Calculated properties

| Formula | Symmetry | Case | Theory | ΔH_f [eV/atom] | expt. |
|---|---|---|---|---|---|
| HgCdTe2 | No. 31 | - | r2SCAN+rVV10 | -0.3 | - |
| MgSiO2(OH)2 | P21/c | - | r2SCAN+rVV10 | -2.2 | - |
| NaBiS2 | I41/amd | - | r2SCAN meta-GGA | -0.9 | - |
| zircon-type scandium orthophosphate | - | - | HSE06 hybrid DFT | -3.1 | - |
| RbLi6IrO6 | No. 166 | - | r2SCAN meta-GGA | -1.7 | - |
| TlBiO2Br | No. 123 | - | r2SCAN+rVV10 | -1.1 | - |
| LiFeO(PO4) | No. 67 | - | r2SCAN+U | -2.0 | - |
| SmMgAu2 | No. 225 | - | GGA-PBE | -0.8 | - |
| Sc3RuIn2 | No. 164 | spin polarization neglected | r2SCAN meta-GGA | -0.5 | - |
| NiPdAl3 | No. 164 | - | r2SCAN meta-GGA | -0.7 | - |
| Li4BN2(N3) | Cmmm | - | r2SCAN meta-GGA | -0.6 | - |
| Cu2PdCl6 | No. 162 | - | r2SCAN meta-GGA | -0.6 | - |
| cadmium sulphate (CdSO4) | No. 63 | - | r2SCAN meta-GGA | -1.5 | CdSO4 (Pmn21): formation enthalpy -933.5 kJ/mol (298 K) |
| Cu3ZrF13 | Cm | - | r2SCAN meta-GGA | -2.3 | - |
| NaGeP | P63mc | - | rev-vdW-DF2 | -0.3 | - |
| TbMgAg | No. 189 | - | GGA-PBE | -0.3 | - |